Computed values

Task: estimate the DD-PBE0 result for interstitial O in amorphous In-Ga-Zn oxide (In:Ga:Zn = 4:1:1) (at a site where it rests at charge 0 as a peroxide ion, with O bonded to Ga at 1.94 Å, Zn at 2.11 Å, In at 2.47 Å, and O bonded to In at 2.25 Å, In at 2.29 Å, Fermi level at the conduction band minimum, against ½O2) (remark: a learned potential made the glass; not checked against measurements, and a related check on crystals missed; one site in one model).
Answer: energy of formation for charge state 0 0.99 eV and energy of formation for charge state -2 -1.07 eV

Q: What does HISS give for interstitial O in non-crystalline InGaZnO4 (Fermi energy at the conduction band edge, ½O2 reference, site relaxing to an O–O peroxide dimer in the 0 charge state, with Ga at 1.88 Å and Zn at 2.07 Å on one end, two Zn at 2.00 and 2.22 Å on the other) (remark: a learned potential made the glass; not checked against measurements, and a related check on crystals missed; a single hole may be bound too weakly; one site in one model)?
A: The energy of formation for charge state -1 is 0.15 eV.

Task: estimate the r²SCAN+rVV10//rev-vdW-DF2 result for CCHCHCHC adsorbed on Ni/Si-terminated NiSi(010) (axes b < a < c) (remark: the same calculation in rev-vdW-DF2 missed its lab check; the surface itself rearranges).
Answer: formation energy relative to CH4(g) and H2(g) 6.48 eV

Q: What does HISS give for a single F-for-O substitution in an amorphous oxide with cation composition In:Ga:Zn = 1:2:1 (host O site with Ga/Zn/Zn/In neighbours originally at 1.88/2.03/2.12/2.32 Å, EF at CB minimum, w.r.t. ½F2 and ½O2) (remark: a learned potential made the glass; not checked against measurements; one site in one model; includes a lasting rearrangement of the glass)?
A: The energy of formation for charge state +1 is -0.45 eV and the energy of formation for charge state -1 is -0.05 eV.

Q: What does r²SCAN+rVV10//rev-vdW-DF2 give for Mo((CH3)3CN)2(HN(CH3)2)(NH2) adsorbed on Mo/N-terminated β-Mo2N(001) (remark: the same calculation in rev-vdW-DF2 missed its lab check; the program warned about an electronic state)?
A: The reaction energy to form it from solid molybdenum and gaseous CH4, NH3 and H2 is 3.92 eV.

Q: What does RPBE//rev-vdW-DF2 give for Ti(N(CH3)2)2(NH)Cl2 adsorbed on N/Ti-terminated TiN(100) (remark: the same calculation in rev-vdW-DF2 missed its lab check)?
A: The E_f [Ti(s)/CH4(g)/NH3(g)/HCl(g)/H2(g) references] is 0.29 eV.

Q: What does RPBE//rev-vdW-DF2 give for SiH3SiH on the Si-terminated (111) surface of CoSi2 (remark: the same calculation in rev-vdW-DF2 missed its lab check)?
A: The formation energy relative to SiH4(g) and H2(g) is -0.35 eV.

Task: estimate the HSE06 hybrid DFT result for interstitial H near the interface of amorphous HfO2 on amorphous InGaZnO4 (1.7 Å into the amorphous HfO2 from interface 1, bonded to 1 O at charge +1, bonded to 1 O at charge -1, Fermi level at the VBM of amorphous InGaZnO4, against H2 molecules) (remark: one site in one model; the H stays a proton, with its electrons on the stack's own atoms; not checked against measurements).
Answer: formation energy for a defect charge of -1 2.68 eV